Ruddlesden-Popper Ba5Sn4O13 (stress-free) was studied in DFT (LDA) (remark: not checked against measurements), where its energy relative to 4 perovskite BaSnO<sub>3</sub> + 1 rock-salt BaO equals -493.5 meV per formula unit.